{"compound": "amorphous In-Ga-Zn-O (In:Ga:Zn = 4:1:1)", "system": "O atom (bonded to 3 In and 1 Zn; 3.87 Å from the defect) at interstitial H (charge -1; as H on metal; nearest metals In at 1.8 Å, In at 2.1 Å, Zn at 3.0 Å, In at 3.1 Å and In at 3.4 Å)", "method": "HSE06 on r2SCAN geometries", "remark": "such values missed their lab check; a learned potential made the glass; usually not the lowest form at this charge", "quadrupole coupling C_Q of ¹⁷O [MHz]": 2.69}
{"compound": "amorphous In-Ga-Zn oxide (In:Ga:Zn = 2:1:3)", "system": "O atom (bonded to 1 In, 1 Ga and 2 Zn; 2.91 Å from the defect) at an O vacancy (charge 0; the missing O was bonded to 3 In and 1 Zn; nearest metals In at 1.9 Å, Zn at 2.3 Å, In at 2.4 Å, In at 2.5 Å and Zn at 2.8 Å)", "method": "LAK on r2SCAN geometries", "remark": "such values missed their lab check; a learned potential made the glass; it may ionize in a larger cell", "quadrupole coupling C_Q of ¹⁷O [MHz]": -2.18}
{"compound": "amorphous oxide of In and Zn in the atomic ratio 2:1", "system": "O atom (bonded to 1 In and 3 Zn; 3.09 Å from the defect) at an O vacancy (charge 0; the missing O was bonded to 1 In and 2 Zn; nearest metals Zn at 1.7 Å, In at 1.8 Å, Zn at 2.4 Å, In at 3.5 Å and In at 3.5 Å)", "method": "LAK on r2SCAN geometries", "remark": "such values missed their lab check; a learned potential made the glass; includes a lasting rearrangement of the glass", "quadrupole coupling C_Q of ¹⁷O [MHz]": 1.70}
{"compound": "amorphous In-Ga-Zn-O (In:Ga:Zn = 1:1:2)", "system": "O atom (bonded to 2 In and 2 Zn; 3.16 Å from the defect) at interstitial H (charge -1; as H on metal; nearest metals Zn at 1.6 Å, In at 1.9 Å, Ga at 2.5 Å, Ga at 3.0 Å and Ga at 3.4 Å)", "method": "HSE06 on r2SCAN geometries", "remark": "such values missed their lab check; a learned potential made the glass; usually not the lowest form at this charge; includes a lasting rearrangement of the glass", "quadrupole coupling C_Q of ¹⁷O [MHz]": -2.76}
{"compound": "amorphous oxide of In and Ga in the atomic ratio 1:5", "system": "O atom (bonded to 3 Ga at 1.87 to 1.96 Å), defect-free, melt-quenched sample 7", "method": "r2SCAN meta-GGA", "remark": "such values missed their lab check; a learned potential made the glass; the sign means little, as η is near 1", "quadrupole coupling C_Q of ¹⁷O [MHz]": 4.48, "field-gradient asymmetry η": 0.98}
{"compound": "amorphous oxide of In and Zn in the atomic ratio 5:1", "system": "O atom (bonded to 3 In at 2.03 to 2.09 Å), defect-free, melt-quenched sample 7", "method": "r2SCAN meta-GGA", "remark": "such values missed their lab check; a learned potential made the glass", "quadrupole coupling C_Q of ¹⁷O [MHz]": 5.21, "field-gradient asymmetry η": 0.39}
{"compound": "amorphous In-Ga-Zn oxide (In:Ga:Zn = 3:1:1)", "system": "O atom (bonded to 3 In; 2.83 Å from the defect) at an O vacancy (charge 0; the missing O was bonded to 2 In and 1 Ga; nearest metals In at 1.4 Å, Ga at 1.8 Å, In at 2.9 Å, In at 3.3 Å and Zn at 3.5 Å)", "method": "HSE06 on r2SCAN geometries", "remark": "such values missed their lab check; a learned potential made the glass; includes a lasting rearrangement of the glass", "quadrupole coupling C_Q of ¹⁷O [MHz]": 3.45}
{"compound": "amorphous In-Ga oxide (In:Ga = 1:1)", "system": "O atom (bonded to 4 In at 2.11 to 2.37 Å), defect-free, quenched sample 6", "method": "HSE06 on r2SCAN geometries", "remark": "such values missed their lab check; a learned potential made the glass", "quadrupole coupling C_Q of ¹⁷O [MHz]": -2.09}
{"compound": "amorphous In-Ga-Zn oxide (In:Ga:Zn = 3:2:1)", "system": "O atom (bonded to 3 In and 1 Ga at 2.02 to 2.35 Å), defect-free, quenched sample 5", "method": "HSE06 on r2SCAN geometries", "remark": "such values missed their lab check; a learned potential made the glass; the sign means little, as η is near 1", "quadrupole coupling C_Q of ¹⁷O [MHz]": 3.33}
{"compound": "amorphous oxide of Ga and Zn in the atomic ratio 2:1", "system": "O atom (bonded to 3 Ga; 2.34 Å from the defect) at interstitial H (charge +1; as a hydroxyl; nearest metals Zn at 2.4 Å, Zn at 2.5 Å, Ga at 2.6 Å, Zn at 2.7 Å and Ga at 3.0 Å)", "method": "LAK on r2SCAN geometries", "remark": "such values missed their lab check; a learned potential made the glass; includes a lasting rearrangement of the glass", "quadrupole coupling C_Q of ¹⁷O [MHz]": 5.88}
{"compound": "amorphous InGaZnO₄ with a low mass density of 5.53 g cm⁻³", "system": "O atom (bonded to 1 Ga and 2 Zn; to 1 In, 1 Ga and 2 Zn without the defect; 2.76 Å from the defect) at an O vacancy with one H 2.7 Å away (charge -1; as H on metal; the missing O was bonded to 1 Ga and 2 Zn; the metals nearest to the vacant site are Ga at 1.4 Å, Zn at 1.8 Å, Ga at 2.9 Å, Zn at 3.4 Å and Ga at 3.7 Å)", "method": "LAK on r2SCAN geometries", "remark": "such values missed their lab check; a learned potential made the glass; metals trap two of the electrons, and in HSE06 such forms are almost never as stable as charge +1", "quadrupole coupling C_Q of ¹⁷O [MHz]": 4.66}
{"compound": "Ga₂O₃ (amorphous)", "system": "O atom (of a hydroxyl; neighbours Ga at 1.87 Å (which has 4 O), Ga at 1.96 Å (5 O); H at 0.986 Å; 0.99 Å from the defect) at interstitial H (charge -1; as a hydroxyl; nearest metals Ga at 2.5 Å, Ga at 2.5 Å, Ga at 2.7 Å, Ga at 2.9 Å and Ga at 3.1 Å)", "method": "r2SCAN meta-GGA", "remark": "such values missed their lab check; a learned potential made the glass; metals trap two of the electrons", "quadrupole coupling C_Q of ¹⁷O [MHz]": 8.02, "field-gradient asymmetry η": 0.40}
{"compound": "amorphous oxide of In and Ga in the atomic ratio 2:1", "system": "O atom (bonded to 3 In and 1 Ga at 1.87 to 2.43 Å), defect-free, melt-quenched sample 8", "method": "HSE06 on r2SCAN geometries", "remark": "such values missed their lab check; a learned potential made the glass", "quadrupole coupling C_Q of ¹⁷O [MHz]": -3.09}
{"compound": "amorphous oxide of Ga and Zn in the atomic ratio 1:2", "system": "O atom (bonded to 2 Ga and 1 Zn; to 2 Ga and 2 Zn without the defect; 2.97 Å from the defect) at an O vacancy (charge 0; the missing O was bonded to 3 Ga and 1 Zn; nearest metals Ga at 1.6 Å, Ga at 1.7 Å, Ga at 2.1 Å, Zn at 2.4 Å and Ga at 3.1 Å)", "method": "LAK on r2SCAN geometries", "remark": "such values missed their lab check; a learned potential made the glass", "quadrupole coupling C_Q of ¹⁷O [MHz]": 4.73}
{"compound": "amorphous oxide of In and Zn in the atomic ratio 1:2", "system": "O atom (bonded to 2 In and 1 Zn; 2.68 Å from the defect) at interstitial H (charge -1; as a hydroxyl; nearest metals Zn at 2.3 Å, In at 2.4 Å, Zn at 2.5 Å, Zn at 2.6 Å and In at 3.1 Å)", "method": "LAK on r2SCAN geometries", "remark": "such values missed their lab check; a learned potential made the glass; it may ionize in a larger cell; metals trap two of the electrons, and in HSE06 such forms are almost never as stable as charge +1; includes a lasting rearrangement of the glass", "quadrupole coupling C_Q of ¹⁷O [MHz]": 2.98}
{"compound": "amorphous In-Ga-Zn-O (In:Ga:Zn = 1:4:1)", "system": "O atom (bonded to 3 Ga; 2.66 Å from the defect) at interstitial H (charge -1; as a hydroxyl; nearest metals Ga at 2.4 Å, Zn at 2.4 Å, Ga at 2.5 Å, Ga at 2.5 Å and In at 2.8 Å)", "method": "HSE06 on r2SCAN geometries", "remark": "such values missed their lab check; a learned potential made the glass; metals trap two of the electrons, and in HSE06 such forms are almost never as stable as charge +1", "quadrupole coupling C_Q of ¹⁷O [MHz]": 6.24}